bulk BaF2 in Fm-3m, etch reaction BaF2(s) + 2 HCl(g) → BaCl2(g) + 2 HF(g)
functional: rev-vdW-DF2//r2SCAN+rVV10
remark: only r2SCAN+rVV10 has a lab check's verdict
ΔE_rxn per atom removed (overall reaction): 3.38 eV

fluorinated (110) face of rutile-phase SnO2 carrying 9.3 fluorine atoms per square nanometer, reaction Sn* + 4 F* + 2 iPrOH(g) → Sn vacancy + SnF2(OiPr)2(g) + 2 HF(g) at a top Sn atom (originally bonded to 5 O and 1 F), 1.29 nm^2 surface supercell
functional: r2SCAN+rVV10
remark: this method missed its lab check on which materials etch; sensitive to the slab's thickness
ΔE_rxn per atom removed (overall reaction): 6.28 eV

GaF3(01-12) at its fivefold site, reaction Ga* + 3 F* + CH3SH(g) → Ga vacancy + GaF2(SCH3)(g) + HF(g) at a top Ga atom (originally bonded to 5 F), 2.01 nm² cell
functional: ωB97M-V//r2SCAN+rVV10
remark: r2SCAN+rVV10 missed its lab check on which materials etch
ΔE_rxn per atom removed (overall reaction): 4.26 eV

fluorinated (-111)-oriented slab of monoclinic HfO2 with 18.3 × 10¹⁴ fluorine atoms per cm², reaction Hf* + 4 F* + 3 NH3(g) → Hf vacancy + HfF(NH2)3(g) + 3 HF(g) at a top Hf atom (originally bonded to 6 F; already out on the surface, 6.3 Å from its lattice site), on a reconstructed surface, cell area 1.31 nm²
functional: rev-vdW-DF2//r2SCAN+rVV10
remark: r2SCAN+rVV10 missed its lab check on which materials etch; the surface has many rebuilt forms, and lower ones may exist; the surface is metastable, as it has a lower form
ΔE_rxn per atom removed (overall reaction): 5.56 eV

five-coordinate site of α-AlF3(01-12), reaction Al* + 3 F* + Hdmae(g) → Al vacancy + AlF2(dmae)(g) + HF(g) (dmae = 2-dimethylaminoethoxide) at a top Al atom (originally bonded to 5 F), 1.92 nm^2 surface supercell
functional: ωB97M-V//r2SCAN+rVV10
remark: r2SCAN+rVV10 missed its lab check on which materials etch
ΔE_rxn per atom removed (overall reaction): 4.57 eV

(110) NiF2, reaction Ni* + 2 F* + 2 SiH4(g) → Ni vacancy + NiH2(g) + 2 SiH3F(g) at a top Ni atom (originally bonded to 5 F), 1.20 nm^2 surface supercell
functional: r2SCAN+rVV10
remark: this method missed its lab check on which materials etch; another spin state is close in energy
ΔE_rxn per atom removed (overall reaction): 5.27 eV

β-ZrF4(100) decorated with a single ZrF4 unit, reaction Zr* + 4 F* + 2 PEt3(g) → ZrF4(PEt3)2(g) at the added Zr atom (originally bonded to 6 F), 1.54 nm^2 surface supercell
functional: rev-vdW-DF2//r2SCAN+rVV10
remark: not checked against measurements
ΔE_rxn per atom removed (overall reaction): -0.25 eV

MnCl2 bulk in R-3m, etch reaction MnCl2(s) + 2 NH3(g) → Mn(NH2)2(g) + 2 HCl(g)
functional: HSE06-D3(BJ)//r2SCAN+rVV10
remark: only r2SCAN+rVV10 has a lab check's verdict
ΔE_rxn per atom removed (overall reaction): 5.20 eV